Nb2Fe3Ni intermetallic in R-3m, up-up-down spin configuration / GGA-PBEsol / electronic density of states near the Fermi level (within about 0.2 eV): 1.558 states/eV per atom / spin polarization around the Fermi energy: 4.11 % / highest spin moment of any atom: 0.908 Bohr magnetons / energy difference E − E(ferromagnetic start): 78.70 meV per Fe atom
Ti2Co2In intermetallic in P4/mbm / GGA-PBEsol / electronic density of states near the Fermi level (within about 0.2 eV): 0.784 states/eV per atom